ZnCaOSe (Pca2_1, No. 29) was studied in DFT-r2SCAN, where its electron effective mass for density of states calculations equals 0.25 m0, its effective DOS N_c (T = 300 K) equals 3.2e+18 per cm³, its ΔE to next CB equals 1.25 eV, its hole effective mass m_p* equals 1.9 m0, its valence-band density-of-states effective mass equals 3.3 m0 and its valence band effective density of states N_v at room temperature equals 1.5e+20 per cm³.

Within r2SCAN+U, NiGa2O4 (R3m) is found to have an electron effective mass for density of states calculations of 0.28 m0, an effective DOS N_c (T = 300 K) of 3.7e+18 per cm³, a spacing of the two lowest conduction bands in the spin channel of the CBM of 1.29 eV, a hole effective mass m_p* of 6.2 m0, a valence-band density-of-states effective mass of 11 m0 and a valence band effective density of states N_v at room temperature of 8.9e+20 per cm³.